Computed values

We ran r2SCAN on OsO(PO4) (C2/c) and found that its ρ is 5.80 g/cm^3, its energy above the lowest-energy combination of other phases is -37 meV/atom and its cohesive energy per atom is 5.37 eV per atom.